We ran harmonic transition-state theory on RPBE//rev-vdW-DF2 on the reaction W(Cp)* + O* → W* + cyclo[CH(O)CHCHCHCH]* on W(110) (remark: the saddle is only one stage's, and another may be higher; the barrier may be too low, as DFT didn't follow the whole path; DFT didn't follow the whole path) and found that its log10 of the forward rate constant in s⁻¹ (200 °C, per site at unit coverages) is -20.1, its log10 of the forward rate constant in s⁻¹ (300 °C, per site at unit coverages) is -14.6, its log10 of the forward rate constant in s⁻¹ (400 °C, per site at unit coverages) is -10.8 and its log10 of the backward rate constant in s⁻¹ (300 °C, per site at unit coverages) is 4.9.